Calculated properties

Compound & Space group & Case & Method & W-C bond length (most elongated bond of this type) under a tensile strain of 0% [Å] & W-C bond length (most elongated bond of this type) under a tensile strain of 1.2% [Å] & W-C bond length (most elongated bond of this type) under a tensile strain of 3% [Å] & W-C bond length (most elongated bond of this type) under a tensile strain of 6% [Å] & W-C bond length (most elongated bond of this type) under a tensile strain of 9% [Å] & W-C bond length (most elongated bond of this type) under a tensile strain of 12% [Å] \\
\hline
tungsten carbide (WC) & #187 & WC-type phase, uniaxially strained normal to (0001), no Poisson relaxation & r²SCAN & 2.199 & 2.210 & 2.227 & 2.255 & 2.284 & 2.313 \\